DFT results

At the r2SCAN+rVV10 level, PtSSe in P63mc shows a bulk modulus of 49 GPa.

According to LAK, K2AgBr7 in I4/mmm, No. 139 has an average electron effective mass of 0.22 m₀.

At the r²SCAN level, TiRuRhAl in F-43m, No. 216 (+2.4% biaxial strain parallel to (110)) shows a DOS within ~0.2 eV of EF of 0.065 states/eV per atom, a strain energy per atom of 19.69 meV/atom and an average in-plane stress (tensile positive) of 9.346 GPa.

According to WC, Na2H4AlO4Cl in P4/nmm, No. 129 has a calculated direct band gap of 4.525 eV.

According to LAK, Ag2BiGaS4 in I-42m, No. 121 has a calculated energy gap of 1.00 eV.

According to r²SCAN, PbHg3SeTe3 in Pmm2 has an E_f of -0.22 eV/atom.

At the r2SCAN+D3(BJ) level, CaCuO2 in Cmmm, No. 65 shows a mean atomic volume of 11.5 A^3/atom.

At the PET-OMat-S (machine-learned potential) level, CoAu3Ta4 in P-3m1, No. 164 (remark: without LO-TO splitting) shows a highest Γ-point phonon frequency of 232 1/cm.